First-principles data

a-SiO2 in the dried state (surface concentration of free OH: 1.4/nm²) with Si sites that are strained and exposed, reaction O-H* + RuO4 → O-RuO3(OH)*, 1.45 nm² cell | r²SCAN+rVV10 (remark: one patch of a glass that a learned potential made; the slab has a lower form) | H–O separation at the saddle point for the bond that forms 1.11 angstrom | Ru–O separation at the saddle point for the bond that forms 2.23 angstrom | O–H separation at the saddle point for the bond that breaks 1.33 angstrom | lower bound for the imaginary normal-mode frequency of the first-order saddle point 776 1/cm